Within DFT-PBEsol, AlBeInS₂Se₂ (space group C2) is found to have a hole mass (harmonic mean over directions) of 0.500 m_e, a shear modulus (Hill average) of 26.94 GPa, a Young's modulus (Hill average) of 68.06 GPa, a highest zone-centre vibration of the computed cell of 536.0 cm⁻¹, an energy of mixing from BeInAlSe4 and BeInAlS4 in the I-4 structure of 4.104 meV/atom and a Poisson's ratio (Hill average) of 0.263. Al₃AsSb₂ (space group I4̄m2) was studied in DFT-PBEsol, where its hole mass (harmonic mean over directions) equals 0.184 m_e, its shear modulus (Hill average) equals 31.36 GPa, its Young's modulus (Hill average) equals 79.88 GPa, its elastic constant C11 equals 107.1 GPa and its elastic constant C12 equals 25.66 GPa.